| Crystal | System | Theory | Remark | Electron barrier height for polarization directed away from the interface [eV] | Φn (P pointing toward the interface) [eV] | φBp at the interface where P points from the electrode into the film [eV] | EF − EV at the interface that the polarisation points towards [eV] |
|---|---|---|---|---|---|---|---|
| short-circuited TiN(111)/Hf₀.₅Zr₀.₅O₂(001)/TiN(111) capacitor with a polar Pca2_1 film and Ti-terminated electrodes | 8 cation planes thick, ordered alloy, rock-salt TiN strained to fit the film, abrupt single-domain model, polarization counted from cubic fluorite, with Zr in place of all the outermost cations at its top interface, polarized toward the top interface | HSE06 band edges on the r²SCAN+rVV10 line-up | this method missed its lab check; electrons in the film probably pin an interface's barrier | 1.27 | 0.77 | 4.48 | 4.99 |